Calculated properties

| Formula | Symmetry | Case | Theory | Total energy minus that of the P3m1 configuration in which 14% of pairs are unlike [meV atom⁻¹] |
|---|---|---|---|---|
| MgCd2Zn3S6 | P3m1 | P3m1 order with 21% unlike pairs | hybrid DFT (HSE06) | 0.340 |